Simulation summary

In2SnTe2 [C2/m] by r2SCAN+rVV10 → R at λ = 450 nm 62 %, R at λ = 550 nm 63 %, R at λ = 633 nm 63 %, R at λ = 650 nm 63 %